First-principles data

ordered Cd<sub>0.5</sub>Hg<sub>0.5</sub>Te<sub>0.375</sub>S<sub>0.125</sub>Se<sub>0.5</sub> (space group #160) | HSE06 (remark: doubtful: it includes the strain energy of another functional's geometry) | energy of mixing from CdHgSSe and CdHgTeSe in the R3m structure 7.125 meV/atom